According to PBEsol, tetragonal Ba8Sb4OH2 (space group I4/mmm, no. 139) (+1.2% biaxial strain parallel to (001)) has a direction-averaged hole mass mh (harmonic mean) of 0.273 m₀, a strain-induced change in total energy of 2.322 meV/atom and a ⟨σ∥⟩ (tension positive) of 0.927 GPa.
At the PBE+D3(BJ) level, monoclinic Mo4S4SeTe3 (space group Cm, no. 8) (-1.6% biaxial strain parallel to (100)) (remark: doubtful: the gap is so narrow that the bands may be inverted) shows a direction-averaged hole mass mh (harmonic mean) of 1.217 m₀.
According to PBEsol, tetragonal RbMgBi (space group P4/nmm, no. 129) has a direction-averaged hole mass mh (harmonic mean) of 0.397 m₀, a G_VRH of 12.66 GPa, an E_VRH of 31.33 GPa, a C11 of 47.04 GPa and a C12 of 7.31 GPa.
At the PBEsol level, hexagonal Ge3Hf3N8 (space group P-6, no. 174) shows a direction-averaged hole mass mh (harmonic mean) of 1.281 m₀.
According to LDA, orthorhombic SnGeO4 (space group Pmn2_1, no. 31) (ε_[100] = +1.5%, uniaxial) has a direction-averaged hole mass mh (harmonic mean) of 1.392 m₀, a strain-induced change in total energy of 2.405 meV/atom and a uniaxial stress σ (positive in tension) of 4.935 GPa.
According to rev-vdW-DF2, orthorhombic W3MoS8 (space group Imm2, no. 44) has a direction-averaged hole mass mh (harmonic mean) of 0.657 m₀.
According to LDA, a sheet of arsenic (uniaxial strain εyy = +2%, y in-plane and ⊥ shortest lattice vector) (remark: doubtful: the gap is so narrow that the bands may be inverted) has a direction-averaged hole mass mh (harmonic mean) of 0.057 m₀.
According to rev-vdW-DF2, PbHgSe2 (space group Cm) (remark: doubtful) has a direction-averaged hole mass mh (harmonic mean) of 0.533 m₀.
At the rSCAN level, monoclinic Ta2Nb4S15 (space group Cm, no. 8) (remark: doubtful) shows a direction-averaged hole mass mh (harmonic mean) of 1.813 m₀.
At the PBEsol level, monoclinic Pb4SSe2Te (space group Cm, no. 8) (remark: doubtful) shows a direction-averaged hole mass mh (harmonic mean) of 0.106 m₀.
According to PBE, monoclinic LuInSi2O7 (space group C2, no. 5) has a direction-averaged hole mass mh (harmonic mean) of 2.738 m₀.
According to PBE, rhombohedral Ag2TaNbO6 (space group R3, no. 146) (+2.4% biaxial strain parallel to (0001)) (remark: doubtful) has a direction-averaged hole mass mh (harmonic mean) of 2.353 m₀.
At the PBEsol level, laurite (ruthenium disulfide) (under 6 GPa) shows a direction-averaged hole mass mh (harmonic mean) of 0.875 m₀.
At the PBE level, tetragonal K2TaNbO6 (space group P4mm, no. 99) (+1% biaxial strain parallel to (001)) (remark: doubtful) shows a direction-averaged hole mass mh (harmonic mean) of 1.562 m₀.
At the PBE level, monoclinic InGa2Al3N6 (space group Cm, no. 8) (shear strain of +4.5% between the [010] and [100] directions) shows a direction-averaged hole mass mh (harmonic mean) of 0.647 m₀, a strain-induced change in total energy of 6.589 meV/atom and a τ_shear of 3.958 GPa.
According to GFN1-xTB (tight binding), BN (space group Fmm2) (-1.2% uniaxial strain along [100]) (remark: doubtful) has a direction-averaged hole mass mh (harmonic mean) of 1.341 m₀.
According to PBEsol+U+SOC, SnZnSeTe (space group P3m1) (remark: doubtful) has a direction-averaged hole mass mh (harmonic mean) of 0.455 m₀.
According to PBE, tetragonal Cs2Ge2Cl3I3 (space group P-4m2, no. 115) has a direction-averaged hole mass mh (harmonic mean) of 0.092 m₀.
At the PBE level, rhombohedral ScZnAlO4 (space group R3m, no. 160) (remark: doubtful) shows a direction-averaged hole mass mh (harmonic mean) of 1.732 m₀.
At the r2SCAN+D3(BJ) level, BiSb3S6 (space group R3m) shows a direction-averaged hole mass mh (harmonic mean) of 0.300 m₀.
At the PBE+D3(BJ) level, monoclinic arsenic triselenide (space group C2/m, no. 12) (ε = +2% along [001], all other strain components zero) (remark: doubtful: the k-points may have missed a band edge, or a crossing of bands) shows a direction-averaged hole mass mh (harmonic mean) of 0.271 m₀.
According to r²SCAN, OsSb2 (space group Pnnm) (+2% uniaxial strain along [100]) has a direction-averaged hole mass mh (harmonic mean) of 0.440 m₀, a strain-induced change in total energy of 5.866 meV/atom and a uniaxial stress σ (positive in tension) of 4.357 GPa.
At the PBE level, cubic Pb2LaNbO6 (space group Fm-3m, no. 225) shows a direction-averaged hole mass mh (harmonic mean) of 0.556 m₀.
According to PBEsol, rhombohedral Pb5S3Te2 (space group R-3m, no. 166) (remark: doubtful) has a direction-averaged hole mass mh (harmonic mean) of 0.108 m₀.